Simulation summary

When Lu-substituted AlN in the zinc blende structure, with a Lu cation site fraction of 4.17% (fully relaxed, single Al₄₆Lu₂N₄₈ SQS) is calculated with DFT (r2SCAN) (remark: not checked against measurements), the energy referenced to the wurtzite polymorph is 54.5 meV per formula unit.